## Zr-doped rutile TiO2 (1 Zr replacing Ti in 8 formula units), (101) epitaxy on SnO2, misfit fully accommodated elastically, film symmetry P1
r2SCAN+rVV10 results
remark: not checked against measurements; for one orientation of the dopants
average Ti bond length: 1.951 Å
smallest nearest-neighbor distance around Ti: 1.852 Å
effective coordination number (ECoN) of Ti: 5.4
max. Ti displacement from ideal site: 0.24 Å
average Zr bond length: 2.095 Å
smallest nearest-neighbor distance around Zr: 2.056 Å

## Gd/Ta-substituted TiO2 with the α-PbO2 crystal structure (1 Ti-site Gd and 1 Ti-site Ta per 8 f.u.), lowest in energy of the arrangements tried, cell shape and volume relaxed, space group P1
r2SCAN+rVV10 results
remark: not checked against measurements; the α-PbO2-type cell is partly reconstructed; the α-PbO2-type cell's phonons weren't tested
average Ti bond length: 1.940 Å
effective coordination number (ECoN) of Ti: 5.5
average Ta bond length: 2.083 Å
effective coordination number (ECoN) of Ta: 6.9
average Gd bond length: 2.312 Å
effective coordination number (ECoN) of Gd: 7.2

## TiO2 in the anatase structure, (001) film, 50% of the mismatch with SrRuO3 accommodated elastically, space group I41/amd
r2SCAN+rVV10 results
remark: not checked against measurements
average Ti bond length: 1.958 Å
smallest nearest-neighbor distance around Ti: 1.955 Å
effective coordination number (ECoN) of Ti: 6
max. Ti displacement from ideal site: 0.00 Å
max. O displacement from ideal site: 0.03 Å

## (Sr, Ta) co-doped anatase TiO2 (1 Sr_Ti + 2 Ta_Ti in 8 f.u.), lowest in energy of the arrangements tried, cell shape and volume relaxed, space group P1
r2SCAN+rVV10 results
remark: not checked against measurements
average Ti bond length: 1.932 Å
effective coordination number (ECoN) of Ti: 5.5
average Ta bond length: 1.974 Å
effective coordination number (ECoN) of Ta: 5.9
average Sr bond length: 2.406 Å
effective coordination number (ECoN) of Sr: 5.7

## brookite TiO2, stress-free, space group Pbca
r2SCAN+rVV10 results
remark: not checked against measurements; the brookite cell's phonons weren't tested
average Ti bond length: 1.943 Å
effective coordination number (ECoN) of Ti: 5.8

## α-PbO2-type TiO2 with 1 Al for Ti and 1 P for Ti in 16 formula units, lowest arrangement found, stress-free, space group P1
r2SCAN+rVV10 results
remark: not checked against measurements; the α-PbO2-type cell's phonons weren't tested
average Ti bond length: 1.937 Å
effective coordination number (ECoN) of Ti: 5.5
average P bond length: 1.725 Å
effective coordination number (ECoN) of P: 5.8
average Al bond length: 1.901 Å
effective coordination number (ECoN) of Al: 5.9

## anatase cell of 16 TiO2 units with 1 of its titanium atoms replaced by zirconium, P-4m2 phase, no external stress
r2SCAN+rVV10 results
remark: not checked against measurements
average Ti bond length: 1.948 Å
effective coordination number (ECoN) of Ti: 5.9
average Zr bond length: 2.052 Å
effective coordination number (ECoN) of Zr: 5.9

## Ge-doped rutile TiO2 (6 Ge replacing Ti in 8 formula units), one quasi-random cell, stress-free, space group Imm2
r2SCAN+rVV10 results
remark: not checked against measurements
average Ti bond length: 1.941 Å
smallest nearest-neighbor distance around Ti: 1.932 Å
effective coordination number (ECoN) of Ti: 6
max. Ti displacement from ideal site: 0.00 Å
average Ge bond length: 1.894 Å
smallest nearest-neighbor distance around Ge: 1.864 Å

## Ga-substituted anatase TiO2 with 4 Ga on the Ti sublattice and 2 vacancies on the O sublattice per 8 f.u., lowest in energy of the arrangements tried, cell shape and volume relaxed, space group P1
r2SCAN+rVV10 results
remark: not checked against measurements; the anatase cell is probably only metastable; the anatase cell is partly reconstructed
average Ti bond length: 1.922 Å
effective coordination number (ECoN) of Ti: 5.1
average Ga bond length: 1.883 Å
effective coordination number (ECoN) of Ga: 4.5

## TiO2 (anatase, 8 f.u.) with In on 1 of the Ti sites and 1 Li in interstitial positions, lowest-energy config. found, stress = 0, SG Cm
r2SCAN+rVV10 results
remark: not checked against measurements
average Ti bond length: 1.948 Å
smallest nearest-neighbor distance around Ti: 1.841 Å
effective coordination number (ECoN) of Ti: 5.8
max. Ti displacement from ideal site: 0.13 Å
average In bond length: 2.119 Å
smallest nearest-neighbor distance around In: 2.067 Å

## anatase TiO2 supercell of 8 formula units with 2 Ti replaced by Dy and 1 O vacancy, lowest in energy of the arrangements tried, cell shape and volume relaxed, space group P1
r2SCAN+rVV10 results
remark: not checked against measurements; the anatase cell is probably only metastable; the anatase cell is partly reconstructed
average Ti bond length: 1.900 Å
smallest nearest-neighbor distance around Ti: 1.734 Å
effective coordination number (ECoN) of Ti: 4.9
max. Ti displacement from ideal site: 0.71 Å
average Dy bond length: 2.263 Å
smallest nearest-neighbor distance around Dy: 2.139 Å

## TiO2 (rutile), (111) film coherently strained to SnO2, space group Cc
r2SCAN+rVV10 results
remark: not checked against measurements
average Ti bond length: 1.944 Å
smallest nearest-neighbor distance around Ti: 1.846 Å
effective coordination number (ECoN) of Ti: 5.2
max. Ti displacement from ideal site: 0.22 Å
max. O displacement from ideal site: 0.06 Å

## anatase TiO2 supercell of 8 formula units with 1 Sc and 1 V substituting for Ti, energetically most favorable arrangement found, stress-free cell (P-42m)
r2SCAN+rVV10 results
remark: not checked against measurements
average Ti bond length: 1.946 Å
smallest nearest-neighbor distance around Ti: 1.915 Å
effective coordination number (ECoN) of Ti: 6
max. Ti displacement from ideal site: 0.03 Å
average Sc bond length: 2.063 Å
smallest nearest-neighbor distance around Sc: 2.057 Å

## anatase TiO2 supercell of 8 formula units with 2 Ti replaced by Y and 1 O vacancy, lowest in energy of the arrangements tried, cell shape and volume relaxed, space group P1
r2SCAN+rVV10 results
remark: not checked against measurements; the anatase cell is probably only metastable; the anatase cell is partly reconstructed
average Ti bond length: 1.900 Å
smallest nearest-neighbor distance around Ti: 1.734 Å
effective coordination number (ECoN) of Ti: 4.9
max. Ti displacement from ideal site: 0.71 Å
average Y bond length: 2.266 Å
smallest nearest-neighbor distance around Y: 2.141 Å

## α-PbO2-type TiO2 with 1 Te substituted for Ti per 16 formula units, sp. gr. C2, zero external stress
r2SCAN+rVV10 results
remark: not checked against measurements; the α-PbO2-type cell's phonons weren't tested
average Ti bond length: 1.943 Å
effective coordination number (ECoN) of Ti: 5.5
average Te bond length: 2.089 Å
effective coordination number (ECoN) of Te: 5.8

## Ga/V-substituted TiO2 with the α-PbO2 crystal structure (1 Ti-site Ga and 1 Ti-site V per 8 f.u.), lowest in energy of the arrangements tried, cell shape and volume relaxed, space group P1
r2SCAN+rVV10 results
remark: not checked against measurements; the α-PbO2-type cell's phonons weren't tested
average Ti bond length: 1.934 Å
effective coordination number (ECoN) of Ti: 5.4
average V bond length: 1.805 Å
effective coordination number (ECoN) of V: 4.5
average Ga bond length: 1.977 Å
effective coordination number (ECoN) of Ga: 5.9